DFT results

Within PBE+D3(BJ), a 2D sheet of InGaSeTe (parallel bilayer, Se-on-Te stacking) is found to have an interlayer binding energy of the bilayer of 0.192 J/m².